Crystal & Space group & System & Method & Remark & Result \\
\hline
an extra Rh atom in amorphous La2O3 & - & charge 0, mean over cells' lowest sites & DFT (r2SCAN) & not checked against measurements; a learned potential made the glass; the glass settled further in some cells; an electronic state is unsure & solution energy (against bulk Rh) 1.77 eV; solution energy (against a free Rh atom) -3.63 eV \\
Ru2Al3 & I4/mmm & Rh on Al's site, the lowest of the inequivalent sites & DFT (r2SCAN) & not checked against measurements & solution energy (against bulk Rh and bulk Al) 1.93 eV \\
Mo3Al & Pm-3n & interstitial C, most stable site, C next to 4 Mo and 2 Al, C taken from diamond & RPBE on rescaled r2SCAN geometries & not checked against measurements & solution energy (without zero-point energy) 2.38 eV \\
additional rhodium atom in the amorphous MgAl$_2$O$_4$ matrix & - & charge q = -1, E$_F$ − E$_{VBM}$ = E$_g$/2, mean of the per-cell minimum-energy sites & DFT (r2SCAN) & not checked against measurements; a learned potential made the glass & solution energy (against bulk Rh) 4.05 eV; solution energy (against a free Rh atom) -1.36 eV \\
dinickel silicide (Ni$_2$Si) & Pnma, No. 62 & Si-site Nb, rich limits from the elemental reference phases or the onset of spontaneous vacancy formation, neglecting secondary compound phases & RPBE on r2SCAN geometries & not checked against measurements & solution energy (Ni-rich, Nb from bulk Nb) 0.18 eV; solution energy (Si-rich, Nb from bulk Nb) 1.73 eV \\
HfB2 & P6/mmm & interstitial Nb & optB86b-vdW on r2SCAN geometries & not checked against measurements; may not be converged with the cell's size; it pushes an atom of B off its site & solution energy (against bulk Nb) 14.09 eV \\
IrSi & Pnma & interstitial He, most stable site, He next to 4 Si and 5 Ir, He taken from He gas & PBEsol on rescaled r2SCAN geometries & not checked against measurements & solution energy (without zero-point energy) 3.23 eV; solution energy (with zero-point energy from r2SCAN) 3.37 eV \\
Ti$_2$CN & I4$_1$/amd, No. 141 & interstitial Re, alloy with ordered site occupancies & DFT (r2SCAN) & not checked against measurements & solution energy (against bulk Re) 10.18 eV \\